Within WC, YAu3 (No. 59) is found to have a formation energy from the elements of -0.76 eV atom⁻¹.